First-principles data

| Compound | Space group | Functional | Formation enthalpy [eV per atom] |
|---|---|---|---|
| SnTe₂S₆ | R-3, no. 148 | r²SCAN+rVV10 | -0.13 |